DFT results

Crystal & Symmetry & System & Method & Superconducting critical temperature Tc at a hole concentration of 0.1 per atom [K] & Superconducting transition temperature from anisotropic theory with 0.1 holes per atom [K] & Electron-phonon coupling strength at a hole concentration of 0.1 per atom & Logarithmically averaged phonon frequency ωln for hole doping of 0.1 per atom [meV] \\
\hline
zinc blende boron phosphide & No. 216 & carriers: holes, per-atom: 0.1 & DFT-PBEsol & 2.0 & 2.0 & 0.39 & 58.1 \\